Computed values

Crystal, Symmetry, Functional, Remark, Result, lab value
NiAl(110) on a tetragonal GeO₂(110) substrate, -, r2SCAN+rVV10, this method failed a lab check: work of separation, separation work 1.45 J/m^2, -
Ti3CN, P3m1, r2SCAN+rVV10, the magnetic order is undecided, total magnetic moment per atom 0.00 μB per atom, -
TaN(101̄1) (P6̄2m) on a MgSiN₂(010) substrate, -, r2SCAN+rVV10, this method failed a lab check: work of separation, separation work 2.27 J/m^2, -
CuBeAlSi₂S₇, "P3₁, no. 144", DD-r2SCANH with spin-orbit coupling, -, theoretical band gap 3.34 eV, -
In₀.₃₁₂₅Ga₀.₆₈₇₅As₀.₃₇₅Sb₀.₆₂₅/In₀.₂₅Al₀.₇₅As₀.₂₅Sb₀.₇₅ interface (substrate: InAs(001)), -, HSE06 + SOC, -, conduction band discontinuity ΔEc (positive if higher in In₀.₂₅Al₀.₇₅As₀.₂₅Sb₀.₇₅) 0.892 eV; valence band discontinuity ΔEv (positive if higher in In₀.₃₁₂₅Ga₀.₆₈₇₅As₀.₃₇₅Sb₀.₆₂₅) 0.260 eV; theoretical bandgap of In₀.₃₁₂₅Ga₀.₆₈₇₅As₀.₃₇₅Sb₀.₆₂₅ 0.308 eV; theoretical bandgap of In₀.₂₅Al₀.₇₅As₀.₂₅Sb₀.₇₅ 1.46 eV, -
W(110) deposited on LaAlO₃(101̄0), -, r2SCAN+rVV10, this method failed a lab check: a work of adhesion's change between two substrates, ideal work of separation (W_sep) 1.67 J/m^2; Wad (capped at 2γ_metal) 1.67 J/m^2; Young contact angle θY 125 degrees, -
Y₂BiO₂(001) contact on ZnO(112̄0), -, r2SCAN+rVV10 with HSE06 band edges, this method failed a lab check: a barrier's change between two metals on one substrate, Ec − EF at the interface -0.0543 eV; EF − Ev at the interface 2.58 eV, -
VGe2 on Si(111), -, r²SCAN, -, interfacial energy γ 0.918 J/m^2, -
film of hexagonal GaN(112̄0) on Y₂MoO₆(100), -, r2SCAN+rVV10 with HSE06 band edges, -, valence band discontinuity ΔEv (positive if higher in GaN) 0.671 eV; conduction band discontinuity ΔEc (positive if higher in GaN) 0.539 eV, -
bilayer with MoS₂ on top of HfNBr, -, r2SCAN+rVV10 with HSE06 band edges, this method failed a lab check: barrier for holes, valence band discontinuity ΔEv (positive if higher in HfNBr) -0.754 eV, -
TaN(101̄0) (P6̄m2) on a TmTl(110) substrate, -, r2SCAN+rVV10, -, separation work 2.19 J/m^2; shortest film–substrate distance 2.20 Å; contact potential difference Φ(TaN) − Φ(TmTl) 1.50 eV, -
Y₃CoNi₂Al₃, "P6̄2m, no. 189", r²SCAN, the crystal is unstable, exothermicity of the reaction with Mg(s) 0.72 eV per Mg atom, -
bcc W(100) on an AlGaN₂(010) [wurtzite (10-10)] substrate, -, r2SCAN+rVV10, -, shortest film–substrate distance 2.04 Å; potential step due to the interface dipole -0.201 eV, -
ZrB₂(0001) contact on AlN(0001)A, -, r2SCAN+rVV10 with HSE06 band edges, this method failed a lab check: a barrier's change between two metals on one substrate, Ec − EF at the interface 2.84 eV; EF − Ev at the interface 2.81 eV, -
CsY₄Ni₃C₉, "Pmn2₁, no. 31", r²SCAN, -, formation energy from the elements -0.30 eV/atom, -
film of AgCoO₂(0001) on IrF₃(0001), -, r2SCAN+rVV10 with HSE06 band edges, -, valence band discontinuity ΔEv (positive if higher in AgCoO₂) -0.487 eV; conduction band discontinuity ΔEc (positive if higher in AgCoO₂) -0.922 eV, -
TeO₃, "P321, no. 150", r2SCAN+rVV10, -, mass per unit volume 6.60 g cm⁻³; decomposition energy (negative if stable) 38 meV per atom; cohesive energy Ec 3.74 eV/atom, TeO3 (amorphous): density = 5075 kg/m³
"PtSe₂(0001) contact on hexagonal ZnS(101̄0) [4H polytype], lattice match 3", -, r2SCAN+rVV10 with HSE06 band edges, this method failed a lab check: a barrier's change between two metals on one substrate, Ec − EF at the interface 2.12 eV; EF − Ev at the interface 1.32 eV, -
Fm-3m CaF2(111) on P63mc PbI2(0001) [4H polytype], -, r2SCAN+rVV10, -, separation work 0.178 J/m^2; shortest film–substrate distance 3.20 Å; potential step due to the interface dipole -0.0421 eV, -
Sc₅Si₃(101̄0) on a NiFe₂O₄(100) [spinel (110)] substrate, -, r2SCAN+rVV10, this method failed a lab check: work of separation, separation work 3.82 J/m^2, -
YRh₂(110) on a Cu₂SnS₃(010) substrate, -, r2SCAN+rVV10, -, shortest film–substrate distance 2.30 Å; potential step due to the interface dipole -1.29 eV, -
Li₂Se(110) on an AgAlSe₂(101) substrate, -, r2SCAN+rVV10, -, separation work 0.664 J/m^2; shortest film–substrate distance 2.30 Å; potential step due to the interface dipole -0.935 eV, -
Li₂S(110) on a CuInSe₂(110) substrate, -, r2SCAN+rVV10, -, separation work 1.02 J/m^2; shortest film–substrate distance 2.31 Å; potential step due to the interface dipole -1.17 eV, -
MgSe(100) on a cubic GaN(110) substrate, -, r2SCAN+rVV10, -, separation work 0.578 J/m^2; shortest film–substrate distance 2.10 Å; potential step due to the interface dipole 0.0637 eV, -
film of CdBr₂(0001) [4H polytype] on MnTe(101̄0), -, r2SCAN+rVV10 with HSE06 band edges, -, valence band discontinuity ΔEv (positive if higher in CdBr₂) -2.58 eV; conduction band discontinuity ΔEc (positive if higher in CdBr₂) 0.240 eV, -
La₃Ta₂N₆, "I4/mmm, no. 139", r²SCAN, -, mass per unit volume 8.57 g cm⁻³; decomposition energy (negative if stable) -150 meV per atom; cohesive energy Ec 6.77 eV/atom; density of states at the Fermi energy 0.16 per eV per atom, -
Sc3GaO, Pm-3m, r²SCAN, -, G 74 GPa; E 182 GPa, -
tetragonal ZrO₂(001) on a monoclinic HfZrO₄(001) [ferroelectric hafnia (100)] substrate, -, r2SCAN+rVV10, -, separation work 3.48 J/m^2; shortest film–substrate distance 2.13 Å; potential step due to the interface dipole -0.139 eV, -
film of MgO(100) on RbTbS₂(0001), -, r2SCAN+rVV10 with HSE06 band edges, 4f levels left out, valence band discontinuity ΔEv (positive if higher in MgO) -3.94 eV; conduction band discontinuity ΔEc (positive if higher in MgO) -0.375 eV, -
YVO₄(100) on a KHoS₂(0001) substrate, -, r2SCAN+rVV10, -, separation work 0.317 J/m^2; shortest film–substrate distance 2.73 Å; potential step due to the interface dipole 2.68 eV, -
film of SrAgP(101̄0) on NiCl₂(0001), -, r2SCAN+rVV10 with HSE06 band edges, -, valence band discontinuity ΔEv (positive if higher in SrAgP) 3.44 eV; conduction band discontinuity ΔEc (positive if higher in SrAgP) 0.147 eV, -
a-Al₂Si₂O₇/4H-SiC interface, -, dielectric-dependent PBE0, a learned potential made the glass, theoretical insulator band gap 8.55 eV, -